DFT results

TaPtSe₂Te₂ (space group P-3m1, No. 164), bismuth incorporated on the selenium sublattice, 1 in 8 by BEEF-vdW => near-Fermi-level density of states (DOS, window half-width ≈ 0.4 eV) 0.471 states/eV per atom
(110)-oriented Y₅CuIn₄ surface (space group P4/mmm, No. 123), 9.9 Å film by r2SCAN meta-GGA => near-Fermi-level density of states (DOS, window half-width ≈ 0.2 eV) 0.681 states/eV per atom
SrCa₂Ir (space group Cmcm, No. 63) by r2SCAN meta-GGA => near-Fermi-level density of states (DOS, window half-width ≈ 0.2 eV) 0.539 states/eV per atom
(110)-oriented Pd₈AgTe₂ surface (space group C2/m, No. 12), 7.8 Å film by HSE06 hybrid DFT => near-Fermi-level density of states (DOS, window half-width ≈ 0.2 eV) 0.353 states/eV per atom
(100)-oriented YbRu₂Si₂ surface (space group I4/mmm, No. 139), 6.2 Å film by HSE06 hybrid DFT => work function φ 4.35 eV
Ba3ZrTi2O9 (space group P-3m1), neutral Zr-on-Ba antisite (site 2 of 2), 30-atom cell by HSE06 hybrid DFT (remark: doubtful: the run may have ended in a false, metastable or unconverged electronic or spin state) => theoretical max. energy gap near E_F 3.135 eV, net μ_spin per cell 0.500 μB, largest atomic spin magnetic moment 0.144 μB
cobalt diselenide (space group P-3m1, No. 164), 2D sheet, 2 layers by TM => near-Fermi-level density of states (DOS, window half-width ≈ 0.2 eV) 0.655 states/eV per atom
(001)-oriented RuBiO₄ surface (space group P2₁/c, No. 14), 11.0 Å film by DFT (PBEsol) => surface energy per unit area 0.64 J m⁻²
Hf₂SSe₃ (space group Pmn2₁, No. 31), 2D sheet, 1 layer by r²SCAN+D3(BJ) => CBM effective mass 0.38 m_e
(100)-oriented Y₂Au₂Bi surface (space group P4/mbm, No. 127), 7.9 Å film by HSE06 hybrid DFT => work function φ 3.73 eV
(101)-oriented Nb₃Si₂ surface (space group P4/mbm, No. 127), 6.2 Å film by r2SCAN meta-GGA => near-Fermi-level density of states (DOS, window half-width ≈ 0.2 eV) 0.645 states/eV per atom
Y6In2C (space group Fm-3m) by DFT (PBEsol) => volume 25.2 A^3/atom
In₂AlPSb₂ (space group Pm, No. 6) by r2SCAN meta-GGA (remark: doubtful: the gap is so narrow that the bands may be inverted) => hole eff. mass (directional harmonic avg.) 0.102 m_e
V2MoS6 (space group C2/m), sheet, 2 layers by DFT-LDA (remark: doubtful) => near-Fermi-level density of states (DOS, window half-width ≈ 0.2 eV) 0.404 states/eV per atom
YCuMnTe₃ (space group Cmcm, No. 63), gallium incorporated on the manganese sublattice, 1 in 6 by SevenNet-l3i5 (machine-learned potential) (remark: doubtful: it includes the strain energy of another functional's geometry) => ΔE_sub -0.14 eV
(001)-oriented Ca₂RhF₈ surface (space group C2/m, No. 12), 12.7 Å film by HSE06 hybrid DFT => average nearest-neighbor distance ⟨d_NN⟩ 1.999 angstrom, vertical distance between the film's topmost and bottommost nuclei 11.25 angstrom, shortest nearest-neighbor distance 1.856 angstrom